Task: estimate the r2SCAN result for the (0001) surface of Ru (P63/mmc) (17.0 Å slab, relaxed in the 1×1 cell, cut between atomic planes 2.13 Å apart, for the Ru atom 2.05 Å below the outermost atom).
Answer: outward displacement from the ideal bulk position 0.00 Å, lateral displacement relative to the bulk-terminated position 0.00 Å, Bader effective charge Q 0.06 e and d_min(Ru-Ru) 2.574 Å

Q: What does r2SCAN give for the ZrC (111) surface (#225) (16.3 Å slab, relaxed in the 1×1 cell, cut between atomic planes 1.36 Å apart, with Zr outermost on one side and C on the other, on the side cut with C outermost, for the C atom 1.07 Å below the outermost atom) (remark: may depend on the slab's thickness; r2SCAN probably overstates the clean faces' magnetism)?
A: The outward displacement from the ideal bulk position is -1.85 Å, the lateral displacement relative to the bulk-terminated position is 0.94 Å, the Bader effective charge Q is -1.29 e, the d_min(C-C) is 1.332 Å and the on-site magnetic moment m is 0.02 Bohr magnetons.

Q: What does r2SCAN+rVV10 give for the BN (0001) surface (#194) (layered hexagonal structure, 19.6 Å slab, relaxed in the 1×1 cell, cut between atomic planes 3.26 Å apart, with B and N outermost on both sides, for the outermost B atom)?
A: The outward displacement from the ideal bulk position is 0.03 Å, the lateral displacement relative to the bulk-terminated position is 0.00 Å, the Bader effective charge Q is 2.27 e and the d_min(B-N) is 1.443 Å.

Task: estimate the PBEsol result for the step along [010] on the Al-ended (100) surface of AlNi (#221) (unreconstructed, one layer high, from the vicinal (501) surface with terraces 14.3 Å wide, lowest-energy edge termination in PBEsol at midway chemical potentials, whose least coordinated atom is Al with 8 neighbours, with 0.5 fewer Al atoms per period than the crystal and its terraces would have, for the Al atom with 8 neighbours within 2.98 Å).
Answer: outward relaxation perpendicular to the vicinal surface relative to the bulk-terminated position -0.08 Å and average change from bulk in the lengths of bonds to neighboring atoms -1.2 %

Q: What does PBEsol give for a kink in the A step (close-packed, with a square microfacet) on the (111) surface of Cu (#225) (unreconstructed, from the vicinal (9 7 13) surface with kinks 6.3 Å apart and terraces 8.5 Å wide, for the Cu atom with 8 neighbours within 3.03 Å)?
A: The outward relaxation perpendicular to the vicinal surface relative to the bulk-terminated position is -0.09 Å, the average change from bulk in the lengths of bonds to neighboring atoms is -1.2 % and the centre of gravity of the occupied d states referenced to the Fermi energy is -2.51 eV.

Q: What does r2SCAN give for the AlN (11-20) surface (#186) (wurtzite structure, 18.6 Å slab, relaxed in the 1×1 cell, cut between atomic planes 1.55 Å apart, with Al and N outermost on both sides, for the Al atom 0.17 Å below the outermost atom)?
A: The outward displacement from the ideal bulk position is -0.19 Å, the lateral displacement relative to the bulk-terminated position is 0.19 Å, the Bader effective charge Q is 2.35 e and the d_min(Al-N) is 1.782 Å.

Task: estimate the PBEsol result for the step along [011] on the Al-ended (100) surface of AlRu (#221) (unreconstructed, one layer high, from the vicinal (5 -1 1) surface with terraces 10.5 Å wide, lowest-energy edge termination in PBEsol at midway chemical potentials, whose least coordinated atom is Al with 6 neighbours, stoichiometric, for the Al atom with 10 neighbours within 3.09 Å).
Answer: outward relaxation perpendicular to the vicinal surface relative to the bulk-terminated position 0.00 Å and average change from bulk in the lengths of bonds to neighboring atoms -0.5 %

Task: estimate the PBEsol result for the B step (close-packed, with a triangular microfacet) on the (111) surface of CoSi2 (fluorite structure, unreconstructed, terrace ending in a whole Si-Co-Si layer, one layer high, from the vicinal (553) surface with terraces 14.1 Å wide, second lowest-energy edge termination in PBEsol at midway chemical potentials, whose least coordinated atom is Si with 4 neighbours, with 1 more Si atom per period than the crystal and its terraces would have, mean over the Si atoms with 6 neighbours within 2.76 Å).
Answer: outward relaxation perpendicular to the vicinal surface relative to the bulk-terminated position -0.12 Å and average change from bulk in the lengths of bonds to neighboring atoms -1.8 %

Task: estimate the r2SCAN result for the (010) surface of TiSi2 (Fddd) (C54 structure, axes b < a < c, 16.7 Å slab, relaxed in the 1×1 cell, cut between atomic planes 1.20 Å apart, with Ti and Si outermost on both sides, for the Si atom 1.13 Å below the outermost atom).
Answer: outward displacement from the ideal bulk position 0.03 Å, lateral displacement relative to the bulk-terminated position 0.13 Å, Bader effective charge Q -0.59 e and d_min(Si-Si) 2.395 Å

Task: estimate the PBEsol result for the A step (close-packed, with a square microfacet) on the (111) surface of Al (#225) (unreconstructed, one layer high, from the vicinal (223) surface with terraces 11.5 Å wide, mean over the Al atoms with 9 neighbours within 3.41 Å).
Answer: outward relaxation perpendicular to the vicinal surface relative to the bulk-terminated position 0.02 Å and average change from bulk in the lengths of bonds to neighboring atoms -0.4 %

Q: What does r2SCAN give for the NbLiO3 (11-20) surface (#161) (LiNbO3-type structure, 15.4 Å slab, relaxed in the 1×1 cell, a corrugated cut whose sides interlock by 0.73 Å, with O outermost on both sides, for the O atom 0.96 Å below the outermost atom) (remark: a lower structure may be missing)?
A: The outward displacement from the ideal bulk position is 0.01 Å, the lateral displacement relative to the bulk-terminated position is 0.19 Å, the Bader effective charge Q is -1.26 e and the d_min(O-Nb) is 1.978 Å.

Task: estimate the PBEsol result for the step along [01-1] (that of faces tilted towards (111)) on the (211) surface of Mo (#229) (unreconstructed, one layer high, from the vicinal (433) surface with terraces 6.3 Å wide, for the Mo atom with 8 neighbours within 3.25 Å).
Answer: outward relaxation perpendicular to the vicinal surface relative to the bulk-terminated position -0.17 Å, average change from bulk in the lengths of bonds to neighboring atoms -3.2 % and centre of gravity of the occupied d states referenced to the Fermi energy -2.20 eV

Task: estimate the PBEsol result for the open step along [11-2] on the N-ended (111) surface of TiN (Fm-3m) (unreconstructed, one layer high, from the vicinal (153) surface with terraces 4.5 Å wide, second lowest-energy edge termination in PBEsol at midway chemical potentials, whose least coordinated atom is N with 2 neighbours, stoichiometric, for the Ti atom with 5 neighbours within 2.53 Å).
Answer: outward relaxation perpendicular to the vicinal surface relative to the bulk-terminated position 0.10 Å, average change from bulk in the lengths of bonds to neighboring atoms -2.4 % and centre of gravity of the occupied d states referenced to the Fermi energy -3.19 eV

Task: estimate the r2SCAN result for the (311) surface of MgO (Fm-3m) (16.4 Å slab, relaxed in the 1×1 cell, cut between atomic planes 0.63 Å apart, with O outermost on one side and Mg on the other, on the side cut with O outermost, for the outermost O atom) (remark: may depend on the slab's thickness).
Answer: outward displacement from the ideal bulk position -0.11 Å, lateral displacement relative to the bulk-terminated position 0.35 Å, Bader effective charge Q -1.04 e, d_min(O-Mg) 1.943 Å and on-site magnetic moment m 0.63 Bohr magnetons

Q: What does PBEsol give for the step along [1-10] on the (110) surface of W (#229) (unreconstructed, one layer high, from the vicinal (5 5 -2) surface with terraces 7.9 Å wide, for the W atom with 11 neighbours within 3.28 Å)?
A: The outward relaxation perpendicular to the vicinal surface relative to the bulk-terminated position is 0.00 Å, the average change from bulk in the lengths of bonds to neighboring atoms is -0.7 % and the centre of gravity of the occupied d states referenced to the Fermi energy is -2.62 eV.

Task: estimate the r2SCAN result for the NiSi2 (110) surface (#225) (fluorite-type structure, 17.1 Å slab, relaxed in the 1×1 cell, cut between atomic planes 1.90 Å apart, with Ni and Si outermost on both sides, for the Si atom 1.87 Å below the outermost atom).
Answer: outward displacement from the ideal bulk position 0.05 Å, lateral displacement relative to the bulk-terminated position 0.00 Å, Bader effective charge Q 0.59 e and d_min(Si-Ni) 2.246 Å